Computed values

GGA-PBEsol gives the bcc–hcp heterophase boundary joining Nb(110) to Ru(0001) (stacking from bottom to top, 9:11 coincidence cell, strain ≤ 0.1%, close-packed rows rotated by 5° from one crystal to the next) (remark: the same calculation in r2SCAN missed its lab check; an idealized interface) a work of adhesion between bottom Nb and top Ru of 5.08 J/m².

rev-vdW-DF2 predicts that the band of the skeletal bend at N bonded to two C and Hf (mixed with the torsion of CH3 bonded to N; torsion of CH3 bonded to C; one mode per cell) at the reacting site before the step O-H* + O-Hf(NEtMe)3* → (O)2Hf(NEtMe)2* + HNEtMe (earlier: Hf(NEtMe)4 binds at O-H and loses NEtMe as HNEtMe) on a-SiO2 surface at a coverage of 4.1 OH/nm² (1.5 nm² per periodic cell) (remark: such values missed their lab check in r2SCAN+rVV10; one small patch, and a learned potential made the glass; less sure, as it couples to atoms that were held) has an ω_harm of 320 cm^-1.

one-shot HSE06 on r2SCAN+rVV10 orbitals and geometries gives a free-standing (201) film of 7 cation layers cut from antipolar orthorhombic (Pbca) HfO2 (indexed on a 10.0 × 5.2 × 5.0 Å cell, bare) (remark: not checked against measurements; the k-mesh can miss a band edge) a bulk-referenced electron affinity (average of the two surfaces) of 1.12 eV.

r2SCAN+rVV10 predicts that the reaction HCl(g) → Cl(surface) + 1/2 H2(g) on Cl-covered AlN(10-10) at a coverage of 2.2 Cl atoms/nm², starting from the clean surface (0.93 nm² slab cell) (remark: not checked against measurements) has a mean differential reaction energy over the range from zero to this coverage of -0.91 eV.

r2SCAN+rVV10 predicts that Mo(110) with 14.3 Cl atoms per nm² coadsorbed with a pre-existing (2×1) half monolayer of O in three-fold hollow sites (1.12 nm² slab cell) (remark: a rebuilt layer, which a real surface needn't reach) has a pre-modification mean Bader charge, lifted surface Mo bonded to 3 added Cl of 0.62 e, a Bader charge after modification (mean), lifted surface Mo bonded to 3 added Cl of 1.84 e, a d_avg of uncleaved molybdenum–oxygen back bonds before the surface is modified (surface Mo subsequently raised and coordinated by 3 added Cl) of 2.038 angstrom and a mean intact Mo–O back-bond length after modification for a raised surface Mo atom bound to 3 added Cl of 1.780 angstrom.

r2SCAN+rVV10 predicts that polar orthorhombic Hf0.5Zr0.5O2 (space group Pca2_1) with 6.25% of the cations replaced by Y and 6.25% by Ta (fully relaxed Hf14Zr14Y2Ta2O64 supercell, one special quasi-random structure) (remark: not checked against measurements) has a ⟨ε_∞⟩ of 4.90.

ωB97X-D3(BJ) predicts that gaseous GaH2(OH2) (name: aquadihydridogallium) has a Hirshfeld charge q(Ga) of 0.11 e, a q_Hirshfeld of each terminal H on the central Ga of -0.15 e, a Hirshfeld charge on the aqua ligand of 0.20 e, an integrated spin density on the Ga atom (Hirshfeld partitioning) of 0.80, a Hirshfeld ρ_s per terminal H at the central Ga of 0.09 and a Hirshfeld spin population on the aqua ligand of 0.03.

rev-vdW-DF2//r2SCAN+rVV10 predicts that SiF4 adsorbed on the clean, buckled-dimer Ge(100)-p(2×2) surface (intact molecule, surface coverage 0.78 nm^-2) (remark: the same calculation in r2SCAN+rVV10 missed its lab check) has an adsorption energy E_ads (negative = exothermic) of -0.24 eV.

r2SCAN+rVV10//rev-vdW-DF2 gives CH3C adsorbed on the Al-terminated (110) surface of γ-TiAl (remark: the same calculation in rev-vdW-DF2 missed its lab check; the slab's lower magnetic state isn't used) a ΔE_f [CH4(g)/H2(g) reference] of 1.62 eV.

r2SCAN meta-GGA predicts that an O atom (bonded to 1 Ga and 2 Zn; 3.68 Å from the defect) at an O vacancy (charge 0; the missing O was bonded to 2 Ga and 1 Zn; nearest metals Ga at 2.1 Å, Ga at 2.4 Å, Zn at 2.6 Å, In at 3.6 Å and In at 3.6 Å) in low-density amorphous InGaZnO4 (4.75 g/cm³) (remark: not checked against measurements; a learned potential made the glass; with the core hole its sign may differ) has an O 1s XPS binding energy shift (initial-state approximation) referenced to the mean of all O sites in the defect-free film of 0.24 eV and a defect-induced initial-state shift in the O 1s binding energy of the same atom of 0.01 eV.

transition-state theory on optB88-vdW//r2SCAN+rVV10 gives (tert-butyl)phosphine adsorbed on a-Si2N2O with NH2, OH and NH surface densities of 1.7, 3.4 and 3.4 nm⁻² (cell footprint 1.18 nm², gas pressure set to 10 Pa) (remark: not checked against measurements; one patch of a glass that a learned potential made; the slab has a lower form) a lg θ_eq for molecular adsorption at 250 °C, with no reactions considered of -6.6.

rev-vdW-DF2 predicts that the band of the antisymmetric Si-C stretch of CH3 bonded to Si (mixed with the rock of CH3 bonded to Si; one mode per cell) at the reacting site after the step O-H* + SiMe3(NMe2) → O-SiMe3* + HNMe2 on hydroxylated MgO(111), with 13.1 bridging OH per nm² (0.9 nm² per periodic cell) (remark: the product may have lower forms) has a mean internuclear distance r of the bonds taking part in the stretch of 1.902 angstrom.

RPBE//rev-vdW-DF2 gives the reaction Ru(C2H5)Cp(CO)2* → Ru(C2H4)Cp(CO)2* + H* on Ru(0001) precovered with 3.8 NH per nm² (slab cell with a surface area of 1.59 nm²) (remark: the reactant is unbound in this method, so this means little) an E_a from the adsorbed reactant of 1.08 eV.

RPA@PBEsol//r2SCAN+rVV10 predicts that SiMe3(NMe2) adsorbed on Si(100)-(2×1), with one OH and one H on each dimer, and every OH on the same side of the row (coverage 0.85 per nm², intact) (remark: not checked against measurements) has an adsorption energy E_ads (negative = exothermic) of -0.62 eV.

HSE06 on r2SCAN geometries gives the prism-plane stacking fault with (11-20) fault plane in cadmium(II) sulfide (space group P6_3mc, hexagonal) (translation 1/2[1-101], fault repeat distance of 29 Å) (remark: not checked against measurements) a calculated reference band gap, defect-free bulk of 2.193 eV.

r2SCAN+rVV10 predicts that one Mo atom on free-standing pristine monolayer GaSe (where it lands) has a q_Bader(Mo) of 0.35 e, a Hirshfeld moment on Mo of 5.05 μ_B, a total magnetization of 6 μ_B and a shortest Mo-Se distance of 2.93 angstrom.

optB88-vdW on rev-vdW-DF2 geometries predicts that an ordered monolayer of the carboxylic acid C3H6O2 (R-COOH → RCOO* + H*, R = ethyl, H* on a surface anion) on bare anatase TiO2(101) (2.58 molecules per nm², 1 per cell) (remark: not checked against measurements) has a grafting energy per molecule from the vapour onto the ungrafted surface (favourable when negative) of -1.58 eV.

scalar-relativistic r2SCAN gives the Li–C pair (neutral atoms, isolated) (lowest-energy state found, μ > 0 for C(δ+) polarity) a dipole moment with the atoms 0.6 Å apart of -2.98 D, a dipole moment with the atoms 0.7 Å apart of -3.19 D, a dipole moment with the atoms 0.8 Å apart of -3.19 D, a dipole moment with the atoms 0.9 Å apart of -3.09 D, a dipole moment with the atoms 1 Å apart of -3.02 D and a dipole moment with the atoms 1.1 Å apart of -3.04 D.

r2SCAN-D4/SMD//B3LYP-D4 predicts that neutral aqueous hydrolysis of the Si-O bond in the HSQ model cluster SiH2(OSiH3)-OSiH3 (microsolvated by 3 additional waters, in pure water, associative channel) (remark: this method missed its lab check) has a Gibbs free energy of association of the separated reactants into the reactant complex at 25 °C of 24.4 kJ/mol, a Gibbs free energy at 25 °C of adduct intermediate Int1 referenced to the infinitely separated reactants of 44.4 kJ/mol, a relative free energy of the second transition structure (H transfer) at 25 °C, with the sum of the isolated reactants set to zero of 62.1 kJ/mol, a Gibbs free energy change from the separated reactants to the second intermediate, an adduct, at 25 °C of 62.3 kJ/mol and a Gibbs free energy change from the separated reactants to the product complex at 25 °C of 25.4 kJ/mol.

LAK + defect scattering theory gives a P interstitial (P_i) in titanium disilicide (space group Fddd, orthorhombic) (lattice parameters ordered a < b < c) (remark: not checked against measurements; a host atom left its site as it relaxed) a Tr(Δρ_0)/(3c) (c → 0) of 11.1 μΩ cm per at.%.

r2SCAN+rVV10 gives charge-compensated La/Ge co-doped polar orthorhombic ZrO2 (Pca2_1) with La on 6.25% and Ge on 3.12% of cation sites and vacancies on 1.56% of O sites (fully relaxed, one Zr29La2GeO63 SQS, uniform shift-across (SA) switching path through Pbcm, O passing through the cation planes) (remark: not checked against measurements) a polarization reversal barrier of 126.7 meV per formula unit, a relative energy of the reversed state (initial state = 0, dopants not redistributed) of 13.6 meV per formula unit and a half the switched polarization along c of 73.0 μC cm⁻².

r2SCAN+rVV10//rev-vdW-DF2 gives the reaction chain-C6* → 2 CCC* on Si-terminated IrSi(011) (axes b < a < c) (chain-C6: a chain of bare carbon atoms) (remark: the same calculation in rev-vdW-DF2 missed its lab check) an E_a from the adsorbed reactant of 1.04 eV.

rev-vdW-DF2 gives the dissociation of adsorbed AlH into adsorbed Al and adsorbed H on Al/Ni-terminated NiAl(110) (remark: this method missed its lab check) an E_a from the adsorbed reactant of 0.59 eV.

r2SCAN+rVV10//rev-vdW-DF2 gives the reaction cyclo[CH(O)CHCH2CH2CHCH]* + O* → cyclo[CH(O)CHCH2CHCHCH]* + OH* on Ir(111) (remark: the same calculation in rev-vdW-DF2 missed its lab check; a lower path, on which other bonds change too, may exist) a ΔE‡ from the separately adsorbed reactants of 1.33 eV.

PBEsol ΔSCF on r2SCAN+rVV10 geometries predicts that a C atom (bonded to 3 H and Ga; one of 3 alike) of intact adsorbed GaMe3 on β-Si3N4 (0001) with surface densities of 6.0 nm⁻² for NH2 and 6.0 nm⁻² for NH (adsorption density 0.67 nm⁻²) (remark: its lab check passed, but had no case like this) has a C 1s core-electron binding energy (CEBE) from the adsorbate-free substrate's vacuum level on a scale anchored to one measured line of 287.27 eV.

HSE06 hybrid DFT predicts that the H–C complex (H_i–C_O) in alpha-aluminium oxide (space group R-3c, rhombohedral) (charge 0, spin 1/2, about C1 symmetry, nucleus: O with 4 Al at 1.86 to 1.99 Å, 2.81 Å from the atom with the most spin) has a smallest-magnitude principal value of the ¹⁷O hyperfine tensor of -10.8 MHz, a principal component of A(¹⁷O) with the second-largest magnitude of -10.9 MHz, a ¹⁷O HFC principal value A_ii (greatest in magnitude) of -27.9 MHz and a core-polarisation term of the isotropic ¹⁷O HFCC of 4.31 MHz.

transition-state theory on rev-vdW-DF2//r2SCAN+rVV10 (no better than guessing on published processes) predicts that the initial uptake of MoCl5 after the inhibitor trimethoxy(propyl)silane (100 Pa; a full layer wherever it stays) on Mo native oxide (a-MoO3 model, OH density 4.1 nm⁻²) versus a-SiO2 (OH density 4.1 nm⁻²) (precursor pressure at the surface 10 Pa) (remark: this method missed its lab check on sticking probabilities; first steps on ideal surfaces, not a film's selectivity; one patch of a glass that a learned potential made; the limits are for a further step that takes 1 s or no time; the slab has a lower form; this approach missed its lab check on selectivity; uptake on SiO2 may be too low; uptake on oxidised Mo is rough) has a lower limit of the base-10 logarithm of the rate of uptake on oxidised Mo relative to that on SiO2 at 250 °C of -1.5, a lower limit of the base-10 logarithm of the rate of uptake on oxidised Mo relative to that on SiO2 at 400 °C of -1.1, a lower limit of the base-10 logarithm of the rate of uptake on oxidised Mo relative to that on SiO2 at 550 °C of -0.9, a log10 of the oxidized-Mo/SiO2 uptake rate ratio, upper limit, at 250 °C of 1.9, a log10 of the oxidized-Mo/SiO2 uptake rate ratio, upper limit, at 400 °C of 2.2 and a log10 of the oxidized-Mo/SiO2 uptake rate ratio, upper limit, at 550 °C of 2.0.

DD-r2SCAN gives B on C's site in 3C-SiC (space group F-43m) (in its lowest form at each charge) (remark: not checked against measurements) a diagonal component of the isotropic elastic dipole tensor, P_11 = P_22 = P_33 (charge state -1, E_F at VBM, positive for lattice expansion) of 7.9 eV.

PW6B95-D3(BJ)//ωB97X-D3(BJ) predicts that the gas-phase protolysis IrCl(CO)3 + N2H4 → Ir(NH2NH)(CO)3 + HCl (remark: the same calculation in ωB97M-V missed its lab check on transition metals' reaction enthalpies) has a Δ_rH(298 K) of 83.0 kJ/mol.

r2SCAN meta-GGA gives an O atom (bonded to 3 In and 1 Ga; 3.39 Å from the defect) at an O vacancy holding two H (charge 0; as two H on metals; the missing O was bonded to 4 In; nearest metals In at 2.1 Å, In at 2.2 Å, In at 2.6 Å, In at 2.6 Å and In at 3.5 Å) in amorphous In-Ga-O with In:Ga = 2:1 (remark: not checked against measurements; a learned potential made the glass; with the core hole its sign may differ) an O 1s XPS binding energy shift (initial-state approximation) referenced to the mean of all O sites in the defect-free film of 0.30 eV and a defect-induced initial-state shift in the O 1s binding energy of the same atom of 0.43 eV.

LAK on r2SCAN geometries gives an In atom (bonded to 6 O; 2.65 Å from the defect) at an O vacancy holding one H (charge +1; as H on metal; the missing O was bonded to 1 In and 2 Ga; nearest metals Ga at 2.1 Å, Ga at 2.4 Å, In at 2.7 Å, Zn at 3.2 Å and Zn at 3.2 Å) in amorphous In-Ga-Zn oxide (In:Ga:Zn = 2:1:2) (remark: such values missed their lab check, which had only other elements; a learned potential made the glass) a ¹¹⁵In quadrupolar coupling constant C_Q of -262 MHz.

r2SCAN meta-GGA gives wurtzite GaN with Zn on 16.7% of the cation sites and Zr on 16.7% of the cation sites ((0001) film at 0% biaxial strain, one quasi-random Ga32Zn8Zr8N48 cell, single domain) (remark: the same calculation in r2SCAN+rVV10 missed its lab check) a piezoelectric charge constant d33,f of a clamped film, perpendicular to the film plane of 6.24 pm/V.